DFT results

At the r²SCAN+rVV10 level, SiH3Cl on bare TiO2 anatase (101) (coverage 0.86 per nm², intact) (remark: at best metastable, as a reacted form is lower in r2SCAN+rVV10) shows a min. d(Cl–Ti), adsorbate Cl to surface Ti of 2.85 Å, a largest change in d(Si–Cl) from the free to the adsorbed molecule of 0.028 Å and a largest change in d(Si–H) from the free to the adsorbed molecule of -0.005 Å.
At the rev-vdW-DF2 level, SiCl2 adsorbed on the (131) surface of C54-phase TiSi2 with mixed Si/Ti termination (lattice parameters a < b < c) (remark: some starts fell apart, so it may be short-lived) shows a minimum bond length from adsorbed-species chlorine to surface titanium of 2.47 Å, a minimum Si-Si bond length between adsorbate and surface of 2.33 Å, a minimum bond length from adsorbed-species silicon to surface titanium of 2.74 Å and a longest Cl–Si bond in the adsorbed species of 2.34 Å.
At the r²SCAN+rVV10 level, HCl adsorbed at the bare TiN(111) surface terminated by Ti atoms (coverage 1.08 per nm², intact) (remark: the slab's magnetism is unchecked; the slab's magnetism is probably much exaggerated; at best metastable, as a reacted form is lower in r2SCAN+rVV10) shows a min. d(Cl–Ti), adsorbate Cl to surface Ti of 2.63 Å and a largest change in d(Cl–H) from the free to the adsorbed molecule of 0.023 Å.
At the rev-vdW-DF2 level, HCl adsorbed on bare TiC(100) (coverage 0.82 per nm², reacted: split into Cl (on Ti) and H (on C), 1 Cl-H bond opened) shows a min. d(Cl–Ti), adsorbate Cl to surface Ti of 2.54 Å.
At the rev-vdW-DF2 level, SiHCl2 on Si/Ti-terminated Ti5Si3(0001) (remark: the program warned about an electronic state; some starts fell apart, so it may be short-lived) shows a minimum bond length from adsorbed-species chlorine to surface titanium of 2.68 Å, a minimum bond length from adsorbed-species silicon to surface titanium of 2.48 Å, a Cl–Si bond length in the adsorbate of 2.15 Å and a Si–H bond length in the adsorbate of 1.56 Å.